{"formula": "Sr2Ca3Sb4", "sg": "P21/c, No. 14", "xc": "HSE06+SOC", "intrinsic Seebeck coefficient at 300 K with DOS scattering [uV/K]": 695, "intrinsic Seebeck coefficient at 600 K with DOS scattering [uV/K]": 226, "intrinsic Seebeck coefficient at 900 K with DOS scattering [uV/K]": 37}
{"formula": "InGa4Sb5", "sg": "R3m, No. 160", "xc": "HSE06+SOC", "intrinsic Seebeck coefficient at 300 K with DOS scattering [uV/K]": -407, "intrinsic Seebeck coefficient at 600 K with DOS scattering [uV/K]": -207, "intrinsic Seebeck coefficient at 900 K with DOS scattering [uV/K]": -148}
{"formula": "Ba2Te3", "sg": "P-1, No. 2", "xc": "r²SCAN+SOC", "remark": "The undoped crystal's own electrons and holes change the coefficient by 10 μV/K or more up to 10¹⁸ per cm³ at 900 K, and the second set's often at heavier doping and lower temperature too. Those values hang on the gap, and on giving electrons and holes the same relaxation time. r2SCAN usually makes a gap too narrow. HSE06 gives these bands a gap of 1.41 eV", "intrinsic Seebeck coefficient at 600 K with DOS scattering [uV/K]": -790, "intrinsic Seebeck coefficient at 900 K with DOS scattering [uV/K]": -563}
{"formula": "SrErCuS3", "sg": "Cmcm, No. 63", "xc": "r²SCAN+SOC", "intrinsic Seebeck coefficient at 900 K with DOS scattering [uV/K]": -818}
{"formula": "In3VO7", "sg": "Cmcm, No. 63", "xc": "r²SCAN+SOC", "intrinsic Seebeck coefficient at 900 K with DOS scattering [uV/K]": -674}
{"formula": "HfTi2Ni2Pd2As4", "sg": "Pm, No. 6", "xc": "r²SCAN+SOC", "remark": "The undoped crystal's own electrons and holes change the coefficient by 10 μV/K or more up to 10²⁰ per cm³ at 300 K, up to 10²¹ at 600 K and up to 10²¹ at 900 K, and the second set's often at heavier doping and lower temperature too. Those values, of which some even have their sign reversed, hang on the overlap, and on giving electrons and holes the same relaxation time. r2SCAN can close a real gap. HSE06 gives these bands no gap", "intrinsic Seebeck coefficient at 300 K with DOS scattering [uV/K]": 15, "intrinsic Seebeck coefficient at 600 K with DOS scattering [uV/K]": 35, "intrinsic Seebeck coefficient at 900 K with DOS scattering [uV/K]": 47}
{"formula": "fibrous red P", "sg": "P-1", "xc": "r²SCAN+SOC", "intrinsic Seebeck coefficient at 900 K with DOS scattering [uV/K]": 302}
{"formula": "chalcopyrite GaAlAs2", "xc": "r²SCAN+SOC", "intrinsic Seebeck coefficient at 900 K with DOS scattering [uV/K]": 11}
{"formula": "MgHgTe2", "sg": "P-4m2, No. 115", "xc": "HSE06+SOC", "intrinsic Seebeck coefficient at 600 K with DOS scattering [uV/K]": -953, "intrinsic Seebeck coefficient at 900 K with DOS scattering [uV/K]": -634}
{"formula": "SrZnSbF", "sg": "P4/nmm, No. 129", "xc": "HSE06+SOC", "intrinsic Seebeck coefficient at 300 K with DOS scattering [uV/K]": -470, "intrinsic Seebeck coefficient at 600 K with DOS scattering [uV/K]": -297, "intrinsic Seebeck coefficient at 900 K with DOS scattering [uV/K]": -238}
{"formula": "BaSb3", "sg": "C2/m, No. 12", "xc": "r²SCAN+SOC", "remark": "The undoped crystal's own electrons and holes change the coefficient by 10 μV/K or more up to 10²⁰ per cm³ at 300 K, up to 10²⁰ at 600 K and up to 10²¹ at 900 K, and the second set's often at heavier doping and lower temperature too. Those values, of which some even have their sign reversed, hang on the overlap, and on giving electrons and holes the same relaxation time. r2SCAN can close a real gap. HSE06 gives these bands no gap", "intrinsic Seebeck coefficient at 300 K with DOS scattering [uV/K]": 20, "intrinsic Seebeck coefficient at 600 K with DOS scattering [uV/K]": 27, "intrinsic Seebeck coefficient at 900 K with DOS scattering [uV/K]": 27}
{"formula": "SrCaGe", "sg": "Pnma, No. 62", "xc": "r²SCAN+SOC", "remark": "The undoped crystal's own electrons and holes change the coefficient by 10 μV/K or more up to 10¹⁸ per cm³ at 600 K and up to 10¹⁹ at 900 K, and the second set's often at heavier doping and lower temperature too. Those values, of which some even have their sign reversed, hang on the gap, and on giving electrons and holes the same relaxation time. r2SCAN usually makes a gap too narrow. HSE06 gives these bands a gap of 0.86 eV", "intrinsic Seebeck coefficient at 600 K with DOS scattering [uV/K]": -614, "intrinsic Seebeck coefficient at 900 K with DOS scattering [uV/K]": -410}
{"formula": "HgCd5O6", "sg": "C2/m, No. 12", "xc": "r²SCAN+SOC", "remark": "The undoped crystal's own electrons and holes change the coefficient by 10 μV/K or more up to 10²¹ per cm³ at 300 K, up to 10²¹ at 600 K and up to 10²¹ at 900 K, and the second set's often at heavier doping and lower temperature too. Those values hang on the overlap, and on giving electrons and holes the same relaxation time. r2SCAN can close a real gap", "intrinsic Seebeck coefficient at 300 K with DOS scattering [uV/K]": -115, "intrinsic Seebeck coefficient at 600 K with DOS scattering [uV/K]": -58, "intrinsic Seebeck coefficient at 900 K with DOS scattering [uV/K]": -40}
{"formula": "YMgCuP2", "sg": "P3m1, No. 156", "xc": "r²SCAN+SOC", "remark": "The undoped crystal's own electrons and holes change the coefficient by 10 μV/K or more up to 10¹⁹ per cm³ at 600 K and up to 10¹⁹ at 900 K, and the second set's often at heavier doping and lower temperature too. Those values hang on the gap, and on giving electrons and holes the same relaxation time. r2SCAN usually makes a gap too narrow. HSE06 gives these bands a gap of 0.77 eV", "intrinsic Seebeck coefficient at 300 K with DOS scattering [uV/K]": 428, "intrinsic Seebeck coefficient at 600 K with DOS scattering [uV/K]": 239, "intrinsic Seebeck coefficient at 900 K with DOS scattering [uV/K]": 170}
{"formula": "La3SbO3", "sg": "C2/m, No. 12", "xc": "r²SCAN+SOC", "remark": "The undoped crystal's own electrons and holes change the coefficient by 10 μV/K or more up to 10¹⁸ per cm³ at 900 K, and the second set's often at heavier doping and lower temperature too. Those values hang on the gap, and on giving electrons and holes the same relaxation time. r2SCAN usually makes a gap too narrow. HSE06 gives these bands a gap of 1.26 eV", "intrinsic Seebeck coefficient at 600 K with DOS scattering [uV/K]": 718, "intrinsic Seebeck coefficient at 900 K with DOS scattering [uV/K]": 577}
{"formula": "terbium oxide telluride", "sg": "I4/mmm, No. 139", "xc": "r²SCAN+SOC", "intrinsic Seebeck coefficient at 900 K with DOS scattering [uV/K]": 369}